ωB97X-D3(BJ) gives gaseous NbHEt4⁻ (doublet, anion of: tetraethylhydridoniobium) a maximum C-Nb-H angle of 123 degrees.